At the binary-encounter-Bethe (BEB) theory on G0W0 levels//ωB97X-D3(BJ) level, gaseous ZnH(OtBu) (name: (tert-butoxo)hydridozinc) (remark: not checked against measurements) shows a total ionization cross section at an incident electron energy of 10 eV of 0.0343 Å², a total ionization cross section at an incident electron energy of 12 eV of 0.414 Å², a total ionization cross section at an incident electron energy of 15 eV of 1.96 Å², a total ionization cross section at an incident electron energy of 20 eV of 5.46 Å², a total ionization cross section at an incident electron energy of 30 eV of 10.6 Å² and a total ionization cross section at an incident electron energy of 50 eV of 15.2 Å².
According to binary-encounter-Bethe (BEB) theory on G0W0 levels//ωB97X-D3(BJ), gaseous RuCl(CO) (name: carbonylchlororuthenium) (remark: not checked against measurements; a ground state's spin is unsure) has a total ionization cross section at an incident electron energy of 10 eV of 0.103 Å², a total ionization cross section at an incident electron energy of 12 eV of 0.843 Å², a total ionization cross section at an incident electron energy of 15 eV of 2.59 Å², a total ionization cross section at an incident electron energy of 20 eV of 5.22 Å², a total ionization cross section at an incident electron energy of 30 eV of 8.90 Å² and a total ionization cross section at an incident electron energy of 50 eV of 11.8 Å².
According to binary-encounter-Bethe (BEB) theory on G0W0 levels//ωB97X-D3(BJ), gaseous VO(OH) (name: hydroxooxovanadium) (remark: not checked against measurements) has a total ionization cross section at an incident electron energy of 10 eV of 0.0985 Å², a total ionization cross section at an incident electron energy of 12 eV of 0.363 Å², a total ionization cross section at an incident electron energy of 15 eV of 1.44 Å², a total ionization cross section at an incident electron energy of 20 eV of 3.07 Å², a total ionization cross section at an incident electron energy of 30 eV of 5.25 Å² and a total ionization cross section at an incident electron energy of 50 eV of 7.23 Å².
At the binary-encounter-Bethe (BEB) theory on G0W0 levels//ωB97X-D3(BJ) level, gaseous La(SiH3)Cl2 (name: dichloro(silyl)lanthanum) (remark: not checked against measurements) shows a total ionization cross section at an incident electron energy of 10 eV of 0.434 Å², a total ionization cross section at an incident electron energy of 12 eV of 1.25 Å², a total ionization cross section at an incident electron energy of 15 eV of 4.62 Å², a total ionization cross section at an incident electron energy of 20 eV of 9.17 Å², a total ionization cross section at an incident electron energy of 30 eV of 14.4 Å² and a total ionization cross section at an incident electron energy of 50 eV of 17.9 Å².
At the binary-encounter-Bethe (BEB) theory on G0W0 levels//ωB97X-D3(BJ) level, gaseous InH2Me (name: dihydrido(methyl)indium) (remark: not checked against measurements) shows a total ionization cross section at an incident electron energy of 10 eV of 0.00995 Å², a total ionization cross section at an incident electron energy of 12 eV of 0.550 Å², a total ionization cross section at an incident electron energy of 15 eV of 1.59 Å², a total ionization cross section at an incident electron energy of 20 eV of 3.60 Å², a total ionization cross section at an incident electron energy of 30 eV of 6.21 Å² and a total ionization cross section at an incident electron energy of 50 eV of 8.28 Å².
At the binary-encounter-Bethe (BEB) theory on G0W0 levels//ωB97X-D3(BJ) level, gaseous InH(NH2)2 (name: diamidohydridoindium) (remark: not checked against measurements) shows a total ionization cross section at an incident electron energy of 10 eV of 0.182 Å², a total ionization cross section at an incident electron energy of 12 eV of 0.807 Å², a total ionization cross section at an incident electron energy of 15 eV of 2.08 Å², a total ionization cross section at an incident electron energy of 20 eV of 4.28 Å², a total ionization cross section at an incident electron energy of 30 eV of 7.33 Å² and a total ionization cross section at an incident electron energy of 50 eV of 10.0 Å².
According to binary-encounter-Bethe (BEB) theory on Hartree-Fock orbitals with an ωB97M-V threshold, gaseous FeH2(CO)4 (name: tetracarbonyldihydridoiron) (remark: not checked against measurements) has a total ionization cross section at an incident electron energy of 10 eV of 0.0739 Å².
At the binary-encounter-Bethe (BEB) theory on G0W0 levels//ωB97X-D3(BJ) level, gaseous SeCl(NiPr2) (name: chloro(diisopropylamido)selenium) (remark: not checked against measurements) shows a total ionization cross section at an incident electron energy of 10 eV of 0.452 Å², a total ionization cross section at an incident electron energy of 12 eV of 1.38 Å², a total ionization cross section at an incident electron energy of 15 eV of 4.37 Å², a total ionization cross section at an incident electron energy of 20 eV of 10.7 Å², a total ionization cross section at an incident electron energy of 30 eV of 19.7 Å² and a total ionization cross section at an incident electron energy of 50 eV of 26.6 Å².
According to binary-encounter-Bethe (BEB) theory on G0W0 levels//ωB97X-D3(BJ), gaseous SiF2(NEt2) (name: (diethylamido)difluorosilicon) (remark: not checked against measurements) has a total ionization cross section at an incident electron energy of 10 eV of 0.187 Å², a total ionization cross section at an incident electron energy of 12 eV of 0.603 Å², a total ionization cross section at an incident electron energy of 15 eV of 1.79 Å², a total ionization cross section at an incident electron energy of 20 eV of 5.41 Å², a total ionization cross section at an incident electron energy of 30 eV of 11.4 Å² and a total ionization cross section at an incident electron energy of 50 eV of 16.7 Å².
At the binary-encounter-Bethe (BEB) theory on G0W0 levels//ωB97X-D3(BJ) level, gaseous InCl2(NEt2) (name: dichloro(diethylamido)indium) (remark: not checked against measurements) shows a total ionization cross section at an incident electron energy of 10 eV of 0.194 Å², a total ionization cross section at an incident electron energy of 12 eV of 0.727 Å², a total ionization cross section at an incident electron energy of 15 eV of 3.52 Å², a total ionization cross section at an incident electron energy of 20 eV of 9.11 Å², a total ionization cross section at an incident electron energy of 30 eV of 17.0 Å² and a total ionization cross section at an incident electron energy of 50 eV of 23.4 Å².
At the binary-encounter-Bethe (BEB) theory on G0W0 levels//ωB97X-D3(BJ) level, gaseous Co(SiCl3)(CO)4 (name: tetracarbonyl(trichlorosilyl)cobalt) (remark: not checked against measurements) shows a total ionization cross section at an incident electron energy of 10 eV of 0.104 Å², a total ionization cross section at an incident electron energy of 12 eV of 0.676 Å², a total ionization cross section at an incident electron energy of 15 eV of 2.72 Å², a total ionization cross section at an incident electron energy of 20 eV of 7.64 Å², a total ionization cross section at an incident electron energy of 30 eV of 16.1 Å² and a total ionization cross section at an incident electron energy of 50 eV of 24.0 Å².